First-principles data

PBEsol predicts that Cd_Ag in trigonal Ag2Zn7 (P-31m, #162) (1-in-6 replacement) has a density of states within about 0.4 eV of the Fermi energy of 0.314 states/eV per atom. N12 predicts that Va_Fe^0 (site 1 of 4) in orthorhombic Fe4Co3PtNi2 (Amm2, #38) (relative to the pure elements, supercell of 50 atoms) (remark: doubtful: it includes the strain energy of another functional's geometry) has a ΔE_f of 2.1 eV. rMS-RPBEl gives a neutral U antisite on the Fe site (site 2 of 2) in UFe8Al4 (C2/m, no. 12) (26-atom supercell) (remark: doubtful) a density of states within about 0.4 eV of the Fermi energy of 0.775 states/eV per atom, a near-E_F spin polarization of -31.50 %, a total magnetic moment per cell of 20.19 Bohr magnetons and a maximum atom-resolved spin moment of 2.401 Bohr magnetons. r2SCAN gives the tetragonal Zr2Ge(101) surface (I4/mcm, #140) (d_slab = 8.3 Å) a density of states within about 0.2 eV of the Fermi energy of 0.754 states/eV per atom. HSE06 gives the monoclinic Sc5AsTe5(100) surface (C2/m, #12) (d_slab = 6.0 Å) a density of states within about 0.2 eV of the Fermi energy of 0.349 states/eV per atom. HSE06 gives Va_Ag^0 (5-fold site) in tetragonal Sr2Ag3AlSn4 (P-4m2, #115) (cell size N_atoms = 30) a density of states within about 0.4 eV of the Fermi energy of 0.264 states/eV per atom. rVV10 predicts that W_Mo in orthorhombic Mo2ReSnS8 (Imm2, #44) (1-in-4 replacement) has a density of states within about 0.4 eV of the Fermi energy of 0.136 states/eV per atom. HSE06 predicts that I_Br in rhombohedral RbBrCl2 (R-3m, #166) (1-in-12 replacement) (remark: doubtful: it includes the strain energy of another functional's geometry) has a ΔE_sub of -0.2 eV.